First-principles data

1. In2Ga4Te5Se (Cm), sheet, 2 layers: r2SCAN+D3(BJ)+SOC (remark: doubtful) ionization energy 5.06 eV
2. ZnVO3 (P-1), (001) surface, 19.9 Å film: MS1 ionization energy 5.34 eV
3. hexagonal NaGeP(11-20) (P6_3mc, No. 186), 3.6 Å film: DFT (LDA) ionization energy 3.86 eV
4. monoclinic W5S7Se3 (Cm, No. 8), 2D sheet, 1 layer: TM (remark: doubtful) ionization energy 5.45 eV
5. R-Nb2O5(010), 7.6 Å film: r2SCAN+D3(BJ) ionization energy 6.82 eV; vs lab value: Nb2O5 (phase not stated): ionisation energy 7.79 eV
6. tetragonal VPO5 (P4/nmm, No. 129), 2D sheet, 2 layers: DFT (LDA) ionization energy 7.81 eV
7. orthorhombic RbC(010) (Pnma, No. 62), 7.0 Å film: DFT (r2SCAN) ionization energy 3.16 eV
8. RbKZn2P2 (P-3m1), (11-20) surface, 6.1 Å film: hybrid DFT (HSE06) ionization energy 4.22 eV
9. MgGa2GeN4 (I-42m), (100) surface, 9.2 Å film: DFT-PBEsol ionization energy 5.96 eV
10. monoclinic ZrO2 (P21/c), (001) surface, 10.4 Å film: HSE06@PBE ionization energy 8.25 eV
11. monoclinic As2O3 (C2, No. 5), 2D sheet, 4 layers: BEEF-vdW ionization energy 6.14 eV
12. tetragonal Al2GaIn2Sb5(100) (I-4m2, No. 119), 4.5 Å film: HSEsol ionization energy 5.22 eV